[r2SCAN+rVV10] tetragonal-phase (P4mm) PbTiO₃(001) with RuO₂-terminated SrRuO₃(001) top and bottom contacts shorted together, 17-cation-plane film, PbO termination, cubic perovskite SrRuO₃ electrodes coherently strained to the film, sharp single-domain model, top terminal cation plane fully Ca-substituted (remark: not checked against measurements; sensitive to spin; a band edge is near the Fermi level in r2SCAN+rVV10, so carriers may spill into the film; such voltages were far off in lab checks, mostly with the wrong sign): built-in voltage (top electron barrier minus bottom, at zero displacement field) = 0.07 V
[DD-RSH-CAM] rhombohedral LiNbO₃ in R3c, rhombohedral, point defect Mn_Nb: distance from the Mn atom to its nearest neighbour, O (charge +2) = 1.86 Å, displacement of the Mn atom from the lattice site (charge +2) = 0.34 Å, distance from the Mn atom to its nearest neighbour, O (charge +1) = 1.82 Å, displacement of the Mn atom from the lattice site (charge +1) = 0.28 Å, distance from the Mn atom to its nearest neighbour, O (charge 0) = 1.82 Å, displacement of the Mn atom from the lattice site (charge 0) = 0.20 Å